* CoRh(BO3)2 (R-3, rhombohedral): DD-r2SCANH with spin-orbit coupling computed band gap 3.0 eV
* Ba2Au3Ge5 (Ibam): r2SCAN computed band gap 0.0 eV
* Pb2BrCl3 (Pmc2_1, orthorhombic): r2SCAN+rVV10 computed band gap 4.0 eV
* CsPO2S (P-1): HSE06 computed band gap 5.6 eV
* Sillén-type BaBiO2Br: HSE06 computed band gap 4.2 eV
* Ti3O2S4 (C2/m, monoclinic): HSE06 computed band gap 1.1 eV
* RbCd2SbBr2 (P-4m2, tetragonal): r2SCAN+rVV10 computed band gap 0.7 eV
* Cs2RhTlH6 (Fm-3m): r2SCAN+rVV10 computed band gap 2.0 eV
* potassium hexachloroplumbate (P-31m, trigonal): HSE06 computed band gap 2.8 eV
* NaLaPdO3 (C2/m, monoclinic): HSE06 computed band gap 2.2 eV
* collapsed tetragonal Ca122: PBEsol computed band gap 0.0 eV
* NaZnP (P4/nmm, tetragonal): HSE06 computed band gap 1.8 eV
* BaLu2F8 (C2/m, monoclinic): HSE06 computed band gap 9.4 eV
* vacancy-ordered double perovskite cesium tellurium iodide: DD-RSH-CAM with spin-orbit coupling computed band gap 2.1 eV; vs measured: optical gap 1.59 eV (approximate, UV-visible diffuse reflectance)
* zinc iodide (C222, orthorhombic): r2SCAN+rVV10 computed band gap 3.1 eV; vs measured: ZnI2 (I41/acd): band gap 4.75 eV
* Ga2TeS2 (I4_1md, tetragonal): DD-r2SCANH with spin-orbit coupling computed band gap 3.3 eV